At the DFT (PBE) level, Zn2TeSe (space group P-4m2) shows an enthalpy of mixing ΔH_mix from the F-43m end members ZnSe and ZnTe of 22.70 meV per atom.